Computed values

## Na₂S₂O₇ (P1̄)
DD-RSH-CAM results
computed Eg: 10.70 eV

## TcGa₁₅ON₁₅ (Cm)
HSE06 hybrid DFT results
computed Eg: 1.08 eV

## Ti₂RbO₄ (C2/m)
r2SCAN meta-GGA results
computed Eg: 0.42 eV

## Y12Co35GaB24 (Cmmm)
r2SCAN meta-GGA results
computed Eg: 0.00 eV

## AlCuS₂ (Pna2₁)
HSE06 hybrid DFT results
computed Eg: 3.36 eV
experimental value: AlCuS2 (chalcopyrite, I-42d): band gap 3.5 eV (298 K)

## Zn₂HgMgTe₄ (I4̄2m)
HSE06 hybrid DFT results
computed Eg: 1.88 eV

## Ag₃PdIn₂S₆O₂₄ (P1̄)
r2SCANh results
computed Eg: 1.24 eV

## Zr₈In₃N₉ (R3̄m)
r2SCAN meta-GGA results
computed Eg: 0.00 eV